hexagonal VS (P6₃/mmc) / HSE06 (remark: with a line 96% as strong at 280 cm⁻¹) / frequency ω of the mode with the highest IR intensity at the HSE06 level: 350 cm⁻¹
Ba3YRuO6 (R-3c) / HSE06 (remark: with a line 94% as strong at 453 cm⁻¹) / frequency ω of the mode with the highest IR intensity at the HSE06 level: 380 cm⁻¹
orthorhombic InSbS (Pnma) / HSE06 (remark: with a line 95% as strong at 288 cm⁻¹) / frequency ω of the mode with the highest IR intensity at the HSE06 level: 241 cm⁻¹
rhombohedral Ba₆SrZr(BO₃)₆ (R3̄) / HSE06 (remark: with a line 100% as strong at 1155 cm⁻¹) / frequency ω of the mode with the highest IR intensity at the HSE06 level: 1318 cm⁻¹
rhombohedral NiHfO₃ (R3̄) / HSE06 / frequency ω of the mode with the highest IR intensity at the HSE06 level: 307 cm⁻¹ / band strength A of the most intense infrared absorption with the HSE06 hybrid functional: 1508 km/mol per formula unit / volume-normalised total infrared band strength at the HSE06 level: 72.42 km/mol per Å³ / HSE06 IR intensity ratio I_max/ΣI: 37 % / highest zone-centre vibrational wavenumber from HSE06, excluding the LO shift: 681 cm⁻¹
orthorhombic LaSc₃Te₆ (Cmc2₁) / HSE06 / frequency ω of the mode with the highest IR intensity at the HSE06 level: 175 cm⁻¹ / band strength A of the most intense infrared absorption with the HSE06 hybrid functional: 1518 km/mol per formula unit / volume-normalised total infrared band strength at the HSE06 level: 12.05 km/mol per Å³ / HSE06 IR intensity ratio I_max/ΣI: 37 % / highest zone-centre vibrational wavenumber from HSE06, excluding the LO shift: 272 cm⁻¹
Zn2MnO3 (Cmc21) / HSE06+D3 (remark: with a line 96% as strong at 413 cm⁻¹) / frequency ω of the mode with the highest IR intensity at the HSE06 level: 387 cm⁻¹
Cd2ZnO3 (Cmc21) / HSE06+D3 (remark: with a line 96% as strong at 325 cm⁻¹) / frequency ω of the mode with the highest IR intensity at the HSE06 level: 383 cm⁻¹
rhombohedral Lu₆BeI₁₂ (R3̄) / HSE06 / frequency ω of the mode with the highest IR intensity at the HSE06 level: 499 cm⁻¹ / band strength A of the most intense infrared absorption with the HSE06 hybrid functional: 2859 km/mol per formula unit / volume-normalised total infrared band strength at the HSE06 level: 7.71 km/mol per Å³ / HSE06 IR intensity ratio I_max/ΣI: 51 % / highest zone-centre vibrational wavenumber from HSE06, excluding the LO shift: 516 cm⁻¹
Ba3LaRuO6 (R-3c) / HSE06 / frequency ω of the mode with the highest IR intensity at the HSE06 level: 424 cm⁻¹ / band strength A of the most intense infrared absorption with the HSE06 hybrid functional: 2569 km/mol per formula unit / volume-normalised total infrared band strength at the HSE06 level: 42.01 km/mol per Å³ / HSE06 IR intensity ratio I_max/ΣI: 33 % / highest zone-centre vibrational wavenumber from HSE06, excluding the LO shift: 545 cm⁻¹
Cu3Ti3O8 (C2/m) / HSE06 / frequency ω of the mode with the highest IR intensity at the HSE06 level: 226 cm⁻¹ / band strength A of the most intense infrared absorption with the HSE06 hybrid functional: 5369 km/mol per formula unit / volume-normalised total infrared band strength at the HSE06 level: 124.82 km/mol per Å³ / HSE06 IR intensity ratio I_max/ΣI: 28 % / highest zone-centre vibrational wavenumber from HSE06, excluding the LO shift: 783 cm⁻¹